Calculated properties

crystal & space group & system & functional & remark & result \\
\hline
MgV2O5 & Cmcm & - & TASK & - & net moment 0.2 μB per atom \\
Hf4O4TeS3 & Pmm2 & - & r2SCAN+D3(BJ) & - & hole mass (harmonic mean over directions) 0.513 m_e \\
BiFe$_5$Se$_4$ & Immm & - & PET-OMat-S (machine-learned potential) & not the ground state & volume 18 Å³ per atom \\
BiPd$_5$ & Cmme & [100] axis strained uniaxially by +2.25% & r2SCAN meta-GGA & - & volume 16 Å³ per atom \\
Al$_3$GaMn & Imma & AFM, alternating (110) planes & SOGGA & - & calculated band gap 0.0 eV \\
C$_{22}$H$_{18}$Cl$_2$N$_2$Pd & P$\bar{1}$ & at a pressure of 4 GPa & r2SCAN+D3(BJ) & without LO-TO splitting & top optical phonon 3243 cm⁻¹ \\
AlCo$_3$Ta$_2$ & P4/mmm & - & TM & - & energy of formation -0.3 eV per atom \\
Cd4S2SeTe & P3m1 & -3% uniaxial strain along [0001] & AM05 & - & volume 28 Å³ per atom \\